Calculated properties

SCAN gives Pd2GeSi [Pmn21] a theoretical E_gap of 0.0 eV.

HSE06 hybrid DFT predicts that NiCdO2 [P3m1, No. 156] has a theoretical E_gap of 0.0 eV.

GGA-PBEsol gives a sheet of Tl2O (parallel bilayer, Tl-on-O stacking) a theoretical E_gap of 0.8 eV.

GW (G0W0 from PBE) predicts that rutile GeO2 has a theoretical E_gap of 3.5 eV. Experiment gives GeO2 (P42/mnm) a band gap of 4.68 eV (rutile).